Computed values

Within DFT (r2SCAN), a neutral W vacancy (VW) (site 3 of 3) in W3MoO12 (P4mm, #99) (periodic cell with 32 atoms) is found to have a M_tot per cell of 6 μ_B and a highest spin moment of any atom of 1.314 μ_B.
Ga substituting for Ti in Ba2ZrTiO6 (Amm2) (1 in 4) was studied in DFT-PBE (remark: doubtful), where its M_tot per cell equals 0.345 μ_B and its highest spin moment of any atom equals 0.034 μ_B.
An O dopant on a N site (ON) (next to 3 In and 3 Sc) in InScAlN3 (P3m1, #156) (with 16.7% oxygen) was studied in rSCAN (remark: doubtful), where its M_tot per cell equals 0.330 μ_B and its highest spin moment of any atom equals 0.065 μ_B.
A Hf dopant on a La site (HfLa) in LaN3O6 (R3m, #160) (1-in-5 replacement) was studied in DFT-PBEsol (remark: doubtful), where its M_tot per cell equals 1 μ_B.
Within DFT-PBEsol, a neutral Rb vacancy (VRb) in Rb4TiSe4 (P-43m, #215) (periodic cell with 36 atoms) is found to have a M_tot per cell of 0.996 μ_B and a highest spin moment of any atom of 0.133 μ_B.
A C dopant on a N site (CN) (site 3 of 4) in In5AlN6 (R3, #146) (1-in-12 replacement) was studied in PBE+D2 (remark: doubtful: the moment doesn't fit the electron count, so bands are partly filled on this k-mesh), where its M_tot per cell equals 0.750 μ_B and its highest spin moment of any atom equals 0.237 μ_B.
Within DFT-PBE, a N dopant on an O site (NO) in KPd2O3 (R-3m, #166) (1-in-12 replacement) is found to have a M_tot per cell of 0.925 μ_B and a highest spin moment of any atom of 0.215 μ_B.
Within DFT (LDA), a neutral Ga vacancy (VGa) (next to 1 As and 3 P) in Ga3Al2P4As (Imm2, #44) (periodic cell with 30 atoms) (remark: doubtful) is found to have a M_tot per cell of 1.022 μ_B.
Within DFT (LDA), an As dopant on a S site (AsS) (site 3 of 3) in Hf2TiS3Se3 (P3m1, #156) (with 16.7% arsenic) (remark: doubtful) is found to have a M_tot per cell of 0.132 μ_B and a highest spin moment of any atom of 0.035 μ_B.
Within mBJ, a Zn dopant on an Al site (ZnAl) (4-fold site) in Al4GeO8 (C2/m, #12) (with 25% zinc) is found to have a M_tot per cell of 1 μ_B and a highest spin moment of any atom of 0.727 μ_B.
N substituting for S in MnS (R-3m) (1 in 14) was studied in DFT-PBEsol (remark: doubtful), where its M_tot per cell equals 0.001 μ_B and its highest spin moment of any atom equals 3.539 μ_B.
Within DFT-PBEsol, a neutral Ti vacancy (VTi) in Pb2HfTiO6 (P4mm, #99) (periodic cell with 40 atoms) is found to have a M_tot per cell of 2 μ_B.
A neutral Pt vacancy (VPt) in platinum(II) sulfide (P4_2/mmc, #131) ((001)-oriented, in-plane biaxial strain of -1%, supercell size 32 atoms) was studied in DFT-PBEsol, where its M_tot per cell equals 0.075 μ_B and its highest spin moment of any atom equals 0.006 μ_B.
Within BLYP, Hg substituting for In (site 2 of 2) in In5GaN6 (P31m) (1 in 15) (remark: doubtful) is found to have a M_tot per cell of 0.000 μ_B and a highest spin moment of any atom of 0.000 μ_B.
Within DFT-PBE, a Hf dopant on a Ta site (HfTa) (site 2 of 2) in NiTiTa2O8 (Imm2, #44) (1-in-6 replacement) is found to have a M_tot per cell of 5.059 μ_B and a highest spin moment of any atom of 1.545 μ_B.
Within DFT-PBEsol, a Zn dopant on a Mn site (ZnMn) in RbMnSb (P4/nmm, #129) (-1.5% biaxial strain in the (001) plane (indexed on the ordered cell), 1 in 8) is found to have a M_tot per cell of 5.002 μ_B and a highest spin moment of any atom of 3.806 μ_B.